Calculated properties

1. interstitial O near the SiO<sub>2</sub>/Al<sub>0.25</sub>Ga<sub>0.75</sub>N interfaces on both polar faces, 5.1 Å into the Al0.25Ga0.75N from interface 2, the N face, (000-1), of Al0.25Ga0.75N against SiO2, bonded to 2 Al + 2 Ga at charge +2, bonded to 3 Al at charge -2: TASK (remark: one site in one model; a metastable level in HSE06; not converged with the cell's size; the same calculation in HSE06 missed its lab check) transition level above valence band of Al0.25Ga0.75N (-1/-2) 1.62 eV
2. near-interface N dangling bond back-bonded to two Si and one Ga for Si<sub>3</sub>N<sub>4</sub> on polar Al<sub>0.25</sub>Ga<sub>0.75</sub>N faces, 1.3 Å into a-Si<sub>3</sub>N<sub>4</sub> from interface 1, where Si<sub>3</sub>N<sub>4</sub> meets the metal-polar (0001) face of Al<sub>0.25</sub>Ga<sub>0.75</sub>N: TASK (remark: one site in one model; one charge is only metastable; the glass itself may hold the carrier; the carrier is trapped on other atoms nearby; the same calculation in HSE06 missed its lab check) transition level above valence band of Al0.25Ga0.75N (0/-1) 0.66 eV
3. Ga substituting for Al near the interface of Al<sub>2</sub>O<sub>3</sub> on Al<sub>0.25</sub>Ga<sub>0.75</sub>N(0001), 4.8 Å inside the a-Al<sub>2</sub>O<sub>3</sub> layer, measured from interface 1 with the Ga-face (0001) of Al<sub>0.25</sub>Ga<sub>0.75</sub>N, site bonded to 4 O atoms: HSE (remark: one site in one model; a metastable level; this method missed its lab check) transition level above valence band of Al0.25Ga0.75N (-1/-2) 3.39 eV, transition level below conduction band of Al0.25Ga0.75N (-1/-2) 0.32 eV, transition level above valence band of amorphous Al2O3 (-1/-2) 4.00 eV, transition level below conduction band of amorphous Al2O3 (-1/-2) 1.44 eV